First-principles data

- amorphous InGaZnO₄ quenched at 3 K/ps, O atom (bonded to 1 In, 1 Ga and 2 Zn at 1.84 to 2.20 Å), quenched sample no. 5, free of defects: HSE06 on r²SCAN geometries (remark: such values missed their lab check; a learned potential made the glass) quadrupole coupling C_Q of ¹⁷O -2.32 MHz